DFT results

CaMnF4 (I4/mcm) / AM05+U / largest spin moment on one atom 4.690 μB
PbSi3CGe3 (Pmm2) / PET-OMAD-S (machine-learned potential) (remark: without LO-TO splitting) / highest zone-center phonon frequency 743 cm-1
Y2HfTiO7 (Cm), -0.5% biaxial strain in the (100) plane / GGA-PBEsol / volume 15.2 Å³/atom
chromium iron ruthenium nitride (Cr2FeRuN) (P4/mmm, tetragonal) / SevenNet-l3i5 (machine-learned potential) / shear modulus (Hill average) 34.45 GPa / Young's modulus (Hill average) 96.29 GPa / elastic constant C11 316.9 GPa / elastic constant C12 103.7 GPa / elastic constant C13 130.2 GPa / elastic constant C33 148.7 GPa
rhombohedral Sb (R-3m, rhombohedral), uniaxial strain ε = -1.2% along [0001] / GGA-PBE / energy relative to the unstrained cell 0.626 meV/atom / uniaxial stress, positive in tension -0.391 GPa
SnGe4Si (Imm2, orthorhombic) / GGA-PBEsol / volume 24.2 Å³/atom
Cu2NiO2F (P-3m1, trigonal) / PBE+U / formation energy -0.99 eV/atom
magnesium zinc telluride (MgZn2Te3) (Imm2, orthorhombic) / GGA-PBEsol / mean electron effective mass 0.11 m_e
scandium chromium hydride (ScCrH2) (Pmmm, orthorhombic), uniaxial strain ε = +2% along [001] / MACE-MPA-0 (machine-learned potential) / volume 10.5 Å³/atom
Al4PAs3 (Cm, monoclinic), biaxially strained by -0.75% in the (001) plane / GGA-PBEsol / lowest optical phonon at the zone centre (negative if imaginary) 68.94 cm⁻¹ / mean electronic relative permittivity 9.221 / long-wavelength refractive index (mean over directions) 3.037
Na4SiCO6 (C2, monoclinic) / GGA-PBE / density 2.382 g/cm³ / mean distance to the nearest neighbour 1.741 Å / lattice constant a 5.389 Å / lattice constant b 10.32 Å / lattice constant c 6.189 Å / β of the conventional cell 112.6 °
SnSSe, two-dimensional crystal / GGA-PBEsol (remark: doubtful) / electron affinity 5.76 eV